Ag2Si2Y [I4/mmm], neutral Si self-interstitial (Si_i), 25 atoms per supercell by MS-PBEl -> density of states within about 0.4 eV of the Fermi energy 0.232 states/eV per atom
GeLaMn2Si [I4mm], Mn-site Cr (Cr_Mn), sublattice concentration 1/10 by r2SCAN meta-GGA -> density of states within about 0.4 eV of the Fermi energy 0.527 states/eV per atom, spin polarisation near the Fermi level -37.61 %, total magnetic moment per cell 38.99 μ_B, maximum site-projected spin moment 3.937 μ_B
O9Sr3Ta2Ti [P-3m1], neutral vacancy on the O sublattice (V_O) (next to 1 Ta and 1 Ti), 30 atoms per supercell by HSE06 hybrid DFT -> density of states within about 0.4 eV of the Fermi energy 0.267 states/eV per atom
CHf2N2Nb2 [Imm2] by OFR2 -> density of states within about 0.4 eV of the Fermi energy 0.415 states/eV per atom